{"compound": "diamond (C)", "system": "fluorine interstitial (F_i), uncharged, spin magnetic moment 1 μ_B", "method": "hybrid DFT (HSE06)", "remark": "from a small supercell, whose images affect the defect strongly", "d_NN(F–C) [Å]": 1.27, "distance between F and its 2nd closest neighboring C atom [Å]": 1.56, "F–C distance (3rd nearest C atom) [Å]": 1.89, "F–C distance (4th to 5th nearest C atoms) [Å]": 1.97}